Simulation summary

(2×1)-reconstructed Si(100) surface with each dimer atom capped by one Cl, Cl atom (in Cl2S, which has no bond to the surface; bonded to S; one of 2 alike) of reacted SOCl2 (split into Cl2S (with no bond to the surface) and O (on Si)), surface coverage 0.85 nm⁻² / r²SCAN+rVV10 (remark: other products may be lower) / bond length Cl-S 2.02 Å / height above the adsorbate-free surface's top heavy atom 2.0 Å